Calculated properties

A surface Ru atom (bonded to 9 Ru, and to N of the adsorbate; 1.1 Å below the adsorbate-free surface's top heavy atom) beside intact adsorbed imidazole on Ru(0001)-p(2×2)-O (θ = 1/4, hcp sites) (0.99 nm⁻² coverage) was studied in RPBE ΔSCF on r²SCAN+rVV10 geometries (remark: its lab check passed, but had no case like this), where its Ru 3d5/2 core-level binding energy relative to EF (calibrated against one experimental peak) equals 279.74 eV and its Ru 3d5/2 binding energy shift relative to the substrate peak equals -0.25 eV.
A surface Ru atom (bonded to 6 Al and 4 Ru, and to C and Co of the adsorbate; 0.2 Å above the adsorbate-free surface's top heavy atom; one of 2 alike) beside reacted dicobalt hexacarbonyl tert-butylacetylene (split into C10H9Co2O4 (on Al and Ru), 2 × CO (on Ru) and H (on Ru)) on clean RuAl(110) (1.00 nm⁻² coverage) was studied in r²SCAN ΔSCF on r²SCAN+rVV10 geometries (remark: its lab check passed, but had no case like this; its calibration, in a metal, may not carry over; other products may be lower), where its Ru 3d5/2 core-level binding energy relative to EF (calibrated against one experimental peak) equals 279.42 eV.